Calculated properties

Within GGA-PBE, neutral V_Sc in InScO₃ (R32) (calculated in a cell of 40 atoms) is found to have a net spin moment of the cell of 2.999 μB and a largest spin moment on one atom of 0.397 μB. Re_Mo in molybdenite (MoS₂) (P6₃/mmc) (on 1 of 8 sublattice sites) was studied in rSCAN (remark: doubtful), where its net spin moment of the cell equals 0.249 μB and its largest spin moment on one atom equals 0.118 μB. Within LDA, Fe_Ni in IrCo₂NiAl₄ (P4/mmm) (on 1 of 4 sublattice sites) (remark: doubtful) is found to have a net spin moment of the cell of 0.003 μB. Br_Cl in Sr₂CrO₄Cl (Pbcm) (on 1 of 4 sublattice sites) was studied in r²SCAN, where its net spin moment of the cell equals 4 μB and its largest spin moment on one atom equals 0.746 μB. Within GGA-PBEsol, neutral Nb_Si (site 1 of 2) in ScSi₂NbO₈ (I4̄m2) (calculated in a cell of 36 atoms) is found to have a net spin moment of the cell of 0.999 μB and a largest spin moment on one atom of 0.242 μB. Within GGA-PBE, neutral V_Zn (site 4 of 6) in Zn₆S₅Se (P1) (calculated in a cell of 24 atoms) (remark: doubtful: the moment doesn't fit the electron count, so bands are partly filled on this k-mesh) is found to have a net spin moment of the cell of 0.546 μB and a largest spin moment on one atom of 0.113 μB. Neutral Mn_Ti in MnTiO₃ (R3c) (calculated in a cell of 40 atoms) was studied in GGA-PBE, where its net spin moment of the cell equals 3 μB and its largest spin moment on one atom equals 4.261 μB. Within vdW-DF-cx, a neutral W vacancy in Cu2PtWO6 (R-3) (40-atom cell) (remark: doubtful: the moment doesn't fit the electron count, so bands are partly filled on this k-mesh) is found to have a net spin moment of the cell of 2.252 μB and a largest spin moment on one atom of 0.181 μB. N_O (site 3 of 4) in LiScBi₂O₇ (C2) (dopant: N, 7.14%) was studied in GGA-PBE, where its net spin moment of the cell equals 1 μB and its largest spin moment on one atom equals 0.672 μB. Within r²SCAN, Mn_Li (site 1 of 2) in Li₂ScInO₄ (I4̄m2) (on 1 of 8 sublattice sites) (remark: doubtful: the moment doesn't fit the electron count, so bands are partly filled on this k-mesh) is found to have a net spin moment of the cell of 5.03 μB and a largest spin moment on one atom of 4.170 μB. Si_B in K₃B₂Ta₃O₁₂ (P6̄2m) (on 1 of 4 sublattice sites) was studied in LDA+U (remark: doubtful), where its net spin moment of the cell equals 0.014 μB and its largest spin moment on one atom equals 0.002 μB. S substituting for Cl in Rb2ClI (P4/mmm) (1 in 8) was studied in GGA-PBEsol, where its net spin moment of the cell equals 1 μB.